We ran r2SCAN+rVV10 on near-interface Si dangling bond (back bonds: 2 Si, 1 O) in a HfO2/SiO2/Si(001) stack (0.6 Å into the Si from interface 1, the upper (001) face of Si against SiO2, total charge 0, reaction: Si• + HCl → Si-Cl + H) (remark: one path at one site in one model; the released atom ends up bonded, not free; not checked against measurements) and found that its initial-state energy relative to the isolated neutral dangling bond and gas-phase HCl is 0.24 eV, its transition-state energy relative to the isolated neutral dangling bond and gas-phase HCl is 0.69 eV and its energy of the separated products relative to the separated reactants is 0.38 eV. When a gallium dangling bond back-bonded to three nitrogen atoms near the interface of Al2O3 with the (0001) surface of Al0.25Ga0.75N (0.9 Å into the Al0.25Ga0.75N from interface 1, the Ga face, (0001), of Al0.25Ga0.75N against Al2O3, total charge 0, reaction: Ga• + HCl → Ga-Cl + H) is calculated with r2SCAN+rVV10 (remark: one path at one site in one model; the released atom ends up bonded, not free; not checked against measurements), the initial-state energy relative to the isolated neutral dangling bond and gas-phase HCl is 1.68 eV, the transition-state energy relative to the isolated neutral dangling bond and gas-phase HCl is 1.73 eV, the final-state energy relative to the isolated neutral dangling bond and gas-phase HCl is 1.12 eV and the energy of the separated products relative to the separated reactants is 1.21 eV. When a Si dangling bond back-bonded to three C atoms near the interface of SiO2 on the polar (0001) and (000-1) faces of 4H-SiC (0.8 Å into the 4H-SiC from interface 1, the Si face, (0001), of 4H-SiC against SiO2, total charge 0, reaction: Si• + HCl → Si-Cl + H) is calculated with r2SCAN meta-GGA (remark: one path at one site in one model; the released atom ends up bonded, not free; the reactants have a lower arrangement; not checked against measurements), the initial-state energy relative to the isolated neutral dangling bond and gas-phase HCl is 0.59 eV.